S diffusion along the Σ19 (331)[1-10] symmetric tilt grain boundary in fcc Cu by GGA-PBEsol (remark: the same calculation in r2SCAN missed its lab check) → migration barrier of the pair of substitutional S and a vacancy on Cu sites (along [1-10]) 0.43 eV, migration barrier of the pair of substitutional S and a vacancy on Cu sites (along [11-6]) 0.53 eV, migration barrier of the S interstitial or interstitialcy (along [1-10]) 0.48 eV, migration barrier of the S interstitial or interstitialcy (along [11-6]) 1.35 eV